Computed values

At the r²SCAN on HSE06 geometries level, a Nb<sub>Zr</sub>-Sr<sub>Zr</sub> pair in monoclinic ZrO<sub>2</sub> (charge 0, spin 1/2, about C1 symmetry, nucleus: Zr with 7 O at 2.03 to 2.25 Å, 3.12 Å from the atom with the most spin) (remark: this charge is never the stable one) shows a quadrupole coupling eQVzz/h of ⁹¹Zr of -24.2 MHz and a net spin on the atom (in its Voronoi cell) of -0.004 electrons.